With DFT (r2SCAN), we obtain for an O atom (bonded to 1 Ga and 3 Zn; 3.43 Å from the defect) at an O vacancy holding two H (charge +2; as one H on metal and a hydroxyl; the missing O was bonded to 1 In, 1 Ga and 1 Zn; nearest metals Zn at 1.9 Å, In at 2.1 Å, Ga at 2.7 Å, Zn at 3.4 Å and Zn at 3.4 Å) in low-density non-crystalline InGaZnO4 (mass density 5.53 g/cm³) (remark: not checked against measurements; a learned potential made the glass; without the cell's charged background, about 0.2 eV higher per unit of positive charge; with the core hole its sign may differ) an initial-state O 1s binding-energy shift (relative to its element's mean in the defect-free film) of 0.59 eV and an initial-state O 1s binding-energy shift (relative to the same atom without the defect) of 0.07 eV. With DFT (r2SCAN), we obtain for an O atom (bonded to 4 In; 3.79 Å from the defect) at an O vacancy holding one H (charge -1; as H on metal; the missing O was bonded to 3 In and 1 Zn; nearest metals In at 2.0 Å, In at 2.1 Å, Zn at 2.3 Å, In at 2.5 Å and Zn at 3.3 Å) in amorphous multicomponent oxide with In, Ga and Zn cations in a mole ratio of 2:1:1 (remark: not checked against measurements; a learned potential made the glass; it may ionize in a larger cell; metals trap two of the electrons, and in HSE06 such forms are almost never as stable as charge +1; includes a lasting rearrangement of the glass; without the cell's charged background, about 0.2 eV higher per unit of positive charge; with the core hole its sign may differ) an initial-state O 1s binding-energy shift (relative to its element's mean in the defect-free film) of 0.00 eV and an initial-state O 1s binding-energy shift (relative to the same atom without the defect) of 0.18 eV. With DFT (r2SCAN), we obtain for an O atom (bonded to 3 In; 3.44 Å from the defect) at interstitial H (charge +1; as a hydroxyl; nearest metals In at 2.5 Å, Zn at 2.7 Å, In at 2.8 Å, Ga at 2.9 Å and In at 3.1 Å) in amorphous multicomponent oxide with In, Ga and Zn cations in a mole ratio of 2:1:2 (remark: not checked against measurements; a learned potential made the glass; without the cell's charged background, about 0.2 eV higher per unit of positive charge; with the core hole its sign may differ) an initial-state O 1s binding-energy shift (relative to its element's mean in the defect-free film) of -0.29 eV and an initial-state O 1s binding-energy shift (relative to the same atom without the defect) of 0.01 eV. Calculations on an O atom (bonded to 2 Ga and 1 Zn; 3.81 Å from the defect) at interstitial H (charge +1; as a hydroxyl; nearest metals Ga at 2.2 Å, Ga at 2.3 Å, Ga at 2.6 Å, Ga at 2.8 Å and Ga at 3.4 Å) in a-Ga-Zn-O (cation ratio Ga:Zn = 2:1) with DFT (r2SCAN) (remark: not checked against measurements; a learned potential made the glass; without the cell's charged background, about 0.2 eV higher per unit of positive charge; with the core hole its sign may differ) yield an initial-state O 1s binding-energy shift (relative to its element's mean in the defect-free film) of 0.16 eV and an initial-state O 1s binding-energy shift (relative to the same atom without the defect) of -0.05 eV. With DFT (r2SCAN), we obtain for an O atom (bonded to 1 Ga and 3 Zn; 3.23 Å from the defect) at interstitial H (charge +1; as a hydroxyl; nearest metals Zn at 2.5 Å, Zn at 2.6 Å, In at 2.8 Å, Zn at 2.8 Å and Zn at 2.9 Å) in amorphous multicomponent oxide with In, Ga and Zn cations in a mole ratio of 1:1:2 (remark: not checked against measurements; a learned potential made the glass; without the cell's charged background, about 0.2 eV higher per unit of positive charge; with the core hole its sign may differ) an initial-state O 1s binding-energy shift (relative to its element's mean in the defect-free film) of 0.33 eV and an initial-state O 1s binding-energy shift (relative to the same atom without the defect) of -0.07 eV. Calculations on an O atom (bonded to 2 Ga and 1 Zn; 2.50 Å from the defect) at an O vacancy holding one H (charge -1; as H on metal; the missing O was bonded to 2 In, 1 Ga and 1 Zn; nearest metals In at 2.0 Å, In at 2.2 Å, Ga at 2.2 Å, Zn at 2.3 Å and Ga at 3.5 Å) in amorphous multicomponent oxide with In, Ga and Zn cations in a mole ratio of 1:3:2 with DFT (r2SCAN) (remark: not checked against measurements; a learned potential made the glass; metals trap two of the electrons, and in HSE06 such forms are almost never as stable as charge +1; without the cell's charged background, about 0.2 eV higher per unit of positive charge; with the core hole its sign may differ) yield an initial-state O 1s binding-energy shift (relative to its element's mean in the defect-free film) of -0.15 eV and an initial-state O 1s binding-energy shift (relative to the same atom without the defect) of 0.17 eV.